LaY (R3̄m) by PET-OMat-S (machine-learned potential) => formation energy 0.01 eV per atom
SiGe5 (P21) by SCAN => formation energy 0.19 eV per atom
Zr₂TiN₃ (Immm) by GGA-PBEsol => formation energy -1.92 eV per atom
ThAlPt₂ (Cmcm) by GGA-PBEsol => formation energy -1.01 eV per atom
Mg2Hg6SeSTe6 (R3m) by MACE-MPA-0 (machine-learned potential) => formation energy -0.37 eV per atom
rock-salt PbSe (Fm3̄m) by GGA-PBE => formation energy -0.58 eV per atom [measured: formation enthalpy = -102.9 kJ/mol (298 K)]
CoNiCu (P3m1) by GGA-PBEsol => formation energy 0.06 eV per atom
Hf₃Se₅Te (R3), two-dimensional structure, layer count 1 by MACE-MPA-0 (machine-learned potential) (remark: doubtful: it includes the strain energy of another functional's geometry) => formation energy -1.27 eV per atom